Computed values

[r2SCAN+rVV10] rhombohedral CuSbP₂Se₆ in R-3: net magnetic moment μ = 0.00 μ_B/atom